Calculated properties

With PBEsol ΔSCF on r²SCAN+rVV10 geometries, we obtain for an O atom (in C4H10BO2; bonded to B and C; one of 2 alike) of the adsorbed product of the step O-H* + B(OEt)3 → O-B(OEt)2* + EtOH on SiO2(101) (α-cristobalite, single SiOH: 4.9 nm⁻²) (coverage 0.61 per nm²) (remark: not checked against measurements; the product may have lower forms) a core-level O 1s binding-energy shift (relative to O bonded to B and C in gaseous B(OEt)3) of 0.06 eV.

Calculations on Ru(acac)3 adsorbed on Al-terminated RuAl(100) precovered with 4.3 C2H5 per nm² (1.61 nm² cell, acac: acetylacetonate) with rev-vdW-DF2 yield a net adsorbate charge (Bader partitioning of the electron density) of -2.48 e, a Δφ on adsorption of -0.50 eV and a top harmonic vibrational frequency of the adsorbed species of 3127 1/cm.

Calculations on an N atom (bonded to 2 C and Zr; one of 2 alike) of intact adsorbed Zr(NMe2)4 on fluorinated monoclinic HfO2(-111), with 18.3 F per nm² (coverage 0.76 per nm²) with HSE06 ΔSCF on r²SCAN+rVV10 geometries (remark: not checked against measurements; the surface is metastable, as it has a lower form; a bond of the surface opens) yield a N 1s XPS chemical shift referenced to nitrogen bonded to 2 C and Zr in gaseous tetrakis(dimethylamido)zirconium(IV) of 1.61 eV.

Calculations on an O atom (bonded to 2 In and 1 Ga; 3.63 Å from the defect) at an O vacancy holding two H (charge 0; as two H on metals; the missing O was bonded to 3 In and 1 Ga; nearest metals Ga at 2.1 Å, In at 2.2 Å, In at 2.2 Å, In at 2.3 Å and In at 3.6 Å) in amorphous In-Ga oxide (In:Ga = 3:1) with HSE06 on r²SCAN geometries (remark: such values missed their lab check; a learned potential made the glass) yield a ¹⁷O NMR quadrupolar coupling parameter C_Q of 4.84 MHz.